* inverse Heusler Mn₂RuSn, (111) in-plane biaxial strain of -1%: SevenNet-l3i5 (machine-learned potential) ΔE vs. the undeformed cell 0.916 meV/atom, mean in-plane normal stress in the tension-positive convention -0.969 GPa
* monoclinic Ga1 In1 S1 Se2 (Cc, no. 9), (010) in-plane biaxial strain of -1%: DFT-PBEsol ΔE vs. the undeformed cell 1.096 meV/atom, mean in-plane normal stress in the tension-positive convention -0.704 GPa
* tetragonal Al2 As2 Ga1 Sb1 (I-4m2, no. 119), +2.25% uniaxial deformation along [100]: DFT-PBEsol ΔE vs. the undeformed cell 3.524 meV/atom, longitudinal stress in uniaxial tension (+) or compression (−) 2.022 GPa
* hexagonal Cu1 Lu1 O2 (P6₃/mmc, no. 194), (10-10) in-plane biaxial strain of -1.5%: SevenNet-l3i5 (machine-learned potential) ΔE vs. the undeformed cell 5.472 meV/atom, mean in-plane normal stress in the tension-positive convention -4.098 GPa
* Cs2AgBiCl6 double perovskite (Fm-3m), -2.4% biaxial strain in the (001) plane, other dimensions held: MACE-MPA-0 (machine-learned potential) ΔE vs. the undeformed cell 6.871 meV/atom, mean in-plane normal stress in the tension-positive convention -1.497 GPa
* cubic Fe2 In1 Nb1 (Fm-3m, no. 225), (110) in-plane biaxial strain of -1%: MACE-MPA-0 (machine-learned potential) ΔE vs. the undeformed cell 2.957 meV/atom, mean in-plane normal stress in the tension-positive convention -3.258 GPa
* plattnerite (plumbic oxide), +2.4% equibiaxial strain in (100), other strain components zero: vdW-DF3-opt1 ΔE vs. the undeformed cell 14.44 meV/atom, mean in-plane normal stress in the tension-positive convention 6.554 GPa
* Mg2Zn2S3Te (R3m), +0.75% biaxial strain in the (0001) plane: DFT-r2SCAN ΔE vs. the undeformed cell 0.912 meV/atom, mean in-plane normal stress in the tension-positive convention 0.821 GPa
* cubic Ag3 Na1 Se4 Zr1 (P-43m, no. 215), (111) in-plane biaxial strain of -1%: PET-OMAD-S (machine-learned potential) ΔE vs. the undeformed cell 0.411 meV/atom, mean in-plane normal stress in the tension-positive convention -0.267 GPa
* trigonal S4 Sn1 Ti1 (P-3m1, no. 164), (0001) in-plane biaxial strain of +2.25%: rev-vdW-DF2 ΔE vs. the undeformed cell 9.724 meV/atom, mean in-plane normal stress in the tension-positive convention 3.220 GPa
* orthorhombic F1 H1 O1 Zn1 (Pnma, no. 62), shear strain of +1.5% between the [100] and [010] directions: PET-OMat-S (machine-learned potential) ΔE vs. the undeformed cell 0.205 meV/atom, shear stress σs 0.421 GPa
* tetragonal Ag2 Cu2 Te4 Ti1 (I-42m, no. 121), (001) in-plane biaxial strain of +0.75%: DFT-r2SCAN ΔE vs. the undeformed cell 0.564 meV/atom, mean in-plane normal stress in the tension-positive convention 0.444 GPa
* sphalerite zinc telluride, +0.8% uniaxial deformation along [111]: DFT-PBEsol ΔE vs. the undeformed cell 0.388 meV/atom, longitudinal stress in uniaxial tension (+) or compression (−) 0.634 GPa
* monoclinic Cu1 S1 Se2 Sn1 Y1 (Cc, no. 9), (100) in-plane biaxial strain of +2.4%: SevenNet-l3i5 (machine-learned potential) ΔE vs. the undeformed cell 6.520 meV/atom, mean in-plane normal stress in the tension-positive convention 1.732 GPa
* monoclinic Cl4 Rb1 S1 Ta1 (C2, no. 5), (010) in-plane biaxial strain of +1%: DFT-PBEsol ΔE vs. the undeformed cell 0.302 meV/atom, mean in-plane normal stress in the tension-positive convention 0.175 GPa
* PbSnSSe (P2/m), -1% uniaxial strain along [100]: DFT-r2SCAN ΔE vs. the undeformed cell 0.404 meV/atom, longitudinal stress in uniaxial tension (+) or compression (−) -0.495 GPa